Simulation summary

Compound & Symmetry & Case & Method & Number of unpaired electrons (q = +1) & Number of unpaired electrons (q = 0) & Number of unpaired electrons (q = -1) \\
\hline
Cs2GeCl6 & Fm-3m & As on Ge's site & r²SCAN+rVV10 with HSE06 band edges & 0.00 & 1 & 0.00 \\